La3CuSnSe7 (P63), +2% biaxial strain in the (0001) plane, other dimensions held by DFT (PBEsol) => strain-induced change in total energy 7.576 meV atom⁻¹, average in-plane stress (tensile positive) 2.345 GPa
Nb7Ru (Im-3m), +4.5% [001] uniaxial strain by GFN1-xTB (tight binding) => strain-induced change in total energy 12.33 meV atom⁻¹, tension-positive uniaxial stress 4.592 GPa
IrCu4Ag (P3m1), +2% [11-20] uniaxial strain by HSE06 hybrid DFT => strain-induced change in total energy 2.781 meV atom⁻¹, tension-positive uniaxial stress 3.488 GPa
ordered Sn0.25Ge0.75O2 (C2/m), +2% [100] uniaxial strain, lateral dimensions fixed by rigid-ion Morse (force field) => strain-induced change in total energy 4.776 meV atom⁻¹, tension-positive uniaxial stress 7.480 GPa
In3Al2P3As2 (R3m), biaxial ε∥ = -3.6%, (0001) plane by GFN1-xTB (tight binding) => strain-induced change in total energy 23.30 meV atom⁻¹, average in-plane stress (tensile positive) -4.388 GPa
MgGeO3 (magnesium metagermanate) (R3), biaxial ε∥ = -1.2%, (0001) plane by DFT (PBEsol) => strain-induced change in total energy 3.908 meV atom⁻¹, average in-plane stress (tensile positive) -5.143 GPa
In8Al2P8BiSb (Pm), biaxial ε∥ = -2%, (010) plane by PET-OMat-S (machine-learned potential) => strain-induced change in total energy 7.455 meV atom⁻¹, average in-plane stress (tensile positive) -2.240 GPa
Pt9AuSn2 (P4/mmm), biaxial ε∥ = +1%, (001) plane by r2SCAN meta-GGA (remark: doubtful) => strain-induced change in total energy 1.616 meV atom⁻¹